SiGe (space group P-3m1, no. 164), -1.2% biaxial strain in the (0001) plane by GFN1-xTB (tight binding) → energy relative to the unstrained cell 3.606 meV/atom, mean in-plane stress, positive in tension -2.118 GPa
Cu2AuAg (space group Pmm2, no. 25), +1% biaxial strain in the (001) plane, other dimensions held by DFT-PBEsol → energy relative to the unstrained cell 2.687 meV/atom, mean in-plane stress, positive in tension 3.186 GPa
ZrTi2N3 (space group I4/mmm, no. 139), -1.5% uniaxial strain along [100] by MACE-MPA-0 (machine-learned potential) → energy relative to the unstrained cell 2.475 meV/atom, uniaxial stress, positive in tension -4.988 GPa
TiGe2O6 (space group C2, no. 5), -3% biaxial strain in the (010) plane by DFT-r2SCAN → energy relative to the unstrained cell 6.569 meV/atom, mean in-plane stress, positive in tension -2.110 GPa
VCrH (space group Cm, no. 8), +4.5% biaxial strain in the (001) plane, other dimensions held by PET-MAD-S 1.6 (machine-learned potential) → energy relative to the unstrained cell 44.07 meV/atom, mean in-plane stress, positive in tension 16.54 GPa
WMoGeSi3 (space group Amm2, no. 38), -2.25% uniaxial strain along [001] by DFT-PBE → energy relative to the unstrained cell 10.26 meV/atom, uniaxial stress, positive in tension -10.75 GPa
double perovskite Cs2AgInF6, +3% uniaxial strain along [001], other dimensions held by DFT-PBEsol → energy relative to the unstrained cell 2.684 meV/atom, uniaxial stress, positive in tension 1.561 GPa
Mo3ReS5Se3 (space group Cm, no. 8), +2.4% biaxial strain in the (100) plane, other dimensions held by PBE+D3(BJ) → energy relative to the unstrained cell 13.14 meV/atom, mean in-plane stress, positive in tension 4.663 GPa
hexagonal close-packed ruthenium, +1% biaxial strain in the (0001) plane, other dimensions held by EAM (force field) → energy relative to the unstrained cell 3.062 meV/atom, mean in-plane stress, positive in tension 2.532 GPa
Fe2STe, 2D form, +1.2% uniaxial strain in its plane, at right angles to a shortest lattice vector by MACE-MPA-0 (machine-learned potential) → energy relative to the unstrained cell 0.557 meV/atom, uniaxial stress, positive in tension 0.450 N/m
B4 zinc oxide, +0.75% biaxial strain in the (0001) plane by PW91 → energy relative to the unstrained cell 0.782 meV/atom, mean in-plane stress, positive in tension 1.497 GPa
Ga3P2As (space group P3m1), +1.5% uniaxial strain along [0001] by DFT-PBEsol → energy relative to the unstrained cell 2.106 meV/atom, uniaxial stress, positive in tension 2.155 GPa
Al2PAs (space group P3m1, no. 156), +1.5% biaxial strain in the (0001) plane by GFN1-xTB (tight binding) → energy relative to the unstrained cell 4.177 meV/atom, mean in-plane stress, positive in tension 2.016 GPa
Hf4CN3 (space group C2/m, no. 12), +3% biaxial strain in the (001) plane by CHGNet 0.3.0 (machine-learned potential) → energy relative to the unstrained cell 18.13 meV/atom, mean in-plane stress, positive in tension 8.424 GPa
In3GaP4 (space group P-43m, no. 215), -2.4% uniaxial strain along [110] by PBE+D3(BJ) → energy relative to the unstrained cell 4.144 meV/atom, uniaxial stress, positive in tension -2.377 GPa
In3GaPAs3 (space group R3m, no. 160), -3% uniaxial strain along [11-20] by DFT-PBEsol → energy relative to the unstrained cell 6.097 meV/atom, uniaxial stress, positive in tension -2.448 GPa
rhodochrosite (manganese carbonate) (space group R-3c, no. 167), +2% biaxial strain in the (10-10) plane by MACE-MPA-0 (machine-learned potential) → energy relative to the unstrained cell 3.947 meV/atom, mean in-plane stress, positive in tension 2.826 GPa
Bi2SeTe2, 2D form, +2% uniaxial strain in its plane, at right angles to a shortest lattice vector, other dimensions held by CHGNet 0.3.0+D3(BJ) (machine-learned potential) → energy relative to the unstrained cell 0.406 meV/atom, uniaxial stress, positive in tension 0.214 N/m
cadmium chloride, 2D form, -1% biaxial strain in its plane by PW91 → energy relative to the unstrained cell 1.391 meV/atom, mean in-plane stress, positive in tension -0.389 N/m
Ge2CO2 (space group I-4m2, no. 119), -2.4% biaxial strain in the (001) plane by DFT (LDA) → energy relative to the unstrained cell 13.34 meV/atom, mean in-plane stress, positive in tension -7.974 GPa
Nb4AsP3 (space group Pmm2, no. 25), +2% biaxial strain in the (001) plane, other dimensions held by PET-OMat-S (machine-learned potential) → energy relative to the unstrained cell 17.62 meV/atom, mean in-plane stress, positive in tension 8.079 GPa
TiSn3S7Te (space group R3m), +1.5% biaxial strain in the (0001) plane, other dimensions held by DFT-PBE → energy relative to the unstrained cell 2.437 meV/atom, mean in-plane stress, positive in tension 1.107 GPa
CdZnO2 (space group P3m1, no. 156), +1.5% biaxial strain in the (10-10) plane by HSEsol (remark: doubtful: it includes the strain energy of another functional's geometry) → energy relative to the unstrained cell 7.691 meV/atom
WMo3N4 (space group P3m1, no. 156), -0.8% biaxial strain in the (0001) plane by PET-OMat-S (machine-learned potential) → energy relative to the unstrained cell 2.917 meV/atom, mean in-plane stress, positive in tension -5.855 GPa